First-principles data

Task: estimate the transition-state theory on HSE06-D3(BJ)//r2SCAN+rVV10 result for (cyclopentadienyl)indium adsorbed on a full inhibitor layer of aniline (bound by aniline + OH* → C6H6N* + H2O; 4.5 per nm²) on a-Al$_{2}$O$_{3}$ slab with 7.2 surface OH per nm² (supercell area 1.11 nm², p$_{gas}$ = 10 Pa) (remark: not checked against measurements; one patch of a glass that a learned potential made; the slab has a lower form; with estimated vibrations).
Answer: base-10 logarithm of the equilibrium fractional coverage of the intact adsorbate at 250 °C, without reactions -9.5

Q: What does transition-state theory on r2SCAN+rVV10 give for the reaction Hf(NMe2)4 → Hf(NMe2)3* + NMe2* (Hf(NMe2)4 = tetrakis(dimethylamido)hafnium) at a full inhibitor layer of aniline (bound by aniline → C6H6N* + ½ H2; 3.7 per nm²) on bare Cu(110) (1.08 nm² cell, gas at 10 Pa) (remark: not checked against measurements; an unconfirmed saddle; the product can fall back, so it assumes a further step that takes 1 s; with estimated vibrations)?
A: The log10 of the net turnover frequency in s⁻¹ at 150 °C, neglecting competing reactions is -25.1, the log10 of the net turnover frequency in s⁻¹ at 250 °C, neglecting competing reactions is -23.6 and the log10 of the net turnover frequency in s⁻¹ at 350 °C, neglecting competing reactions is -22.8.

Q: What does transition-state theory on rev-vdW-DF2//r2SCAN+rVV10 give for the reaction O-H* + MoO2Cl2 → O-MoO2Cl* + HCl at a full inhibitor layer of (dimethylamino)dimethyl(octyl)silane (bound by SiMe2(nOct)(NMe2) + H* → SiC10H23* + C2H7N; 2.8 per nm²) on amorphous SiO2 with 4.1 OH per nm² (1.45 nm² cell, gas at 10 Pa) (remark: not checked against measurements; an unconfirmed saddle; one patch of a glass that a learned potential made; the separated products may be too high; the slab has a lower form; with estimated vibrations)?
A: The log10 of the net turnover frequency in s⁻¹ at 250 °C, neglecting competing reactions is -18.0, the log10 of the net turnover frequency in s⁻¹ at 400 °C, neglecting competing reactions is -14.1 and the log10 of the net turnover frequency in s⁻¹ at 550 °C, neglecting competing reactions is -11.5.

Task: estimate the rev-vdW-DF2//r2SCAN+rVV10 result for tetraisopropoxohafnium adsorbed on a full inhibitor layer of butanethiol (bound by BuSH → C4H9S* + ½ H2; 6.1 per nm²), less one molecule per cell, on clean (110) surface of tungsten (in-plane cell area 1.48 nm²) (remark: not checked against measurements; the reference layer relaxed to a lower form).
Answer: energy of molecular adsorption, with negative values meaning bound -0.65 eV

Task: estimate the transition-state theory on rev-vdW-DF2//r2SCAN+rVV10 result for the reaction Ru(tmm)(CO)3 → Ru(tmm)(CO)2* + CO* (Ru(tmm)(CO)3 = tricarbonyl(trimethylenemethane)ruthenium) at a full inhibitor layer of butanoic acid (bound by nPrCOOH → C4H7O2* + ½ H2; 5.6 per nm²), less one molecule per cell, on TiN(100) (clean surface) (supercell area 1.78 nm², p$_{gas}$ = 10 Pa) (remark: not checked against measurements; a higher saddle may lie on the way; from a constrained structure, not a true saddle; with estimated vibrations).
Answer: log10 of the reaction probability at 250 °C -30.7

Task: estimate the transition-state theory on optB88-vdW//r2SCAN+rVV10 result for the reaction HfCp(NMe2)3 → C11H22HfN3* + H* (by C-H scission; HfCp(NMe2)3 = (cyclopentadienyl)tris(dimethylamido)hafnium) at a full inhibitor layer of octylphosphonic acid (bound by OctPO3H2 → PC8H18O3* + ½ H2; 5.7 per nm²), less one molecule per cell, on clean (0001) surface of ruthenium (supercell area 1.57 nm², p$_{gas}$ = 10 Pa) (remark: not checked against measurements; from a constrained structure, not a true saddle; the inhibitors move aside, over an unknown barrier; the reference layer relaxed to a lower form; with estimated vibrations).
Answer: decadic logarithm of the rate coefficient in s⁻¹ for reaction out of the adsorbed state at 250 °C -60.0

Task: estimate the transition-state theory on optB88-vdW//r2SCAN+rVV10 result for the reaction O-H* + GaMe3 → O-GaMe2* + CH4 (GaMe3 = trimethylgallium) at a full inhibitor layer of aniline (bound by aniline + OH* → C6H6N* + H2O; 4.2 per nm²), less one molecule per cell, on amorphous HfO2 with 6.7 OH per nm² (1.19 nm² cell, gas at 10 Pa) (remark: not checked against measurements; one patch of a glass that a learned potential made; with estimated vibrations).
Answer: k$_{B}$ T² d ln k/dT for the reaction from the adsorbed state at 250 °C 0.51 eV, decadic logarithm of the rate coefficient in s⁻¹ for reaction out of the adsorbed state at 250 °C 3.7, log10 of the backward rate constant (s⁻¹) at 250 °C -7.7, Arrhenius activation energy for desorption of the gaseous product at 250 °C 0.11 eV, common logarithm of k$_{des}$ in s⁻¹ for the volatile product at 250 °C 11.6 and log10 of the reaction probability at 250 °C -5.8

Task: estimate the transition-state theory on HSE06-D3(BJ)//r2SCAN+rVV10 result for the reaction N-H* + Al(iBu)3 → N-Al(iBu)2* + isobutane (Al(iBu)3 = triisobutylaluminium) on amorphous Si$_{3}$N$_{4}$ surface with 4.3 NH$_{2}$ nm⁻² and 4.3 NH nm⁻² (supercell area 2.33 nm², p$_{gas}$ = 10 Pa) (remark: not checked against measurements; its edge-sharing tetrahedra may be unusually reactive; one patch of a glass that a learned potential made; the slab has a lower form).
Answer: Arrhenius activation energy for desorption of the gaseous product at 250 °C 0.37 eV and common logarithm of k$_{des}$ in s⁻¹ for the volatile product at 250 °C 11.7

Task: estimate the transition-state theory on optB88-vdW//r2SCAN+rVV10 result for the reaction Ru(tmm)(CO)3 → C7H5O3Ru* + H* (by C-H scission; Ru(tmm)(CO)3 = tricarbonyl(trimethylenemethane)ruthenium) at a full inhibitor layer of (dimethylamino)trimethylsilane (bound by SiMe3(NMe2) → SiC5H14N* + ½ H2; 1.9 per nm²), less one molecule per cell, on clean (111) surface of iridium (supercell area 1.59 nm², p$_{gas}$ = 10 Pa) (remark: not checked against measurements; other bonds change too; with estimated vibrations).
Answer: log10 of the net turnover frequency in s⁻¹ at 150 °C, neglecting competing reactions 4.2, log10 of the net turnover frequency in s⁻¹ at 250 °C, neglecting competing reactions 4.2 and log10 of the net turnover frequency in s⁻¹ at 350 °C, neglecting competing reactions 4.1

Q: What does transition-state theory on ωB97M-V//r2SCAN+rVV10 give for the reaction MoOF3* + H2 → MoHF3(OH)* on amorphous MoO$_{3}$ with 4.1 OH·nm⁻² representing the native oxide on molybdenum, following the surface reaction O-H* + MoOF$_{4}$ → O-MoOF$_{3}$* + HF (supercell area 1.46 nm², p$_{gas}$ = 10 Pa) (remark: not checked against measurements; from a constrained structure, not a true saddle; one patch of a glass that a learned potential made; the precursor's own reaction is doubtful; the product can fall back, so it assumes a further step that takes 1 s; with estimated vibrations)?
A: The log10 of the net turnover frequency in s⁻¹ at 150 °C, neglecting competing reactions is -24.0, the log10 of the net turnover frequency in s⁻¹ at 250 °C, neglecting competing reactions is -20.4, the log10 of the net turnover frequency in s⁻¹ at 350 °C, neglecting competing reactions is -18.7 and the log10 of the net turnover frequency in s⁻¹ at 450 °C, neglecting competing reactions is -17.5.